formula & symmetry & system & theory & linear thermal expansion coefficient at 300 K from molecular dynamics with a DFT-corrected potential [ppm/K] \\
\hline
MgSi$_{23}$ & Pm-3n, #223 & temperature: 1200 & PET-MAD corrected by r2SCAN, by classical dynamics at 300 K & 5.5 \\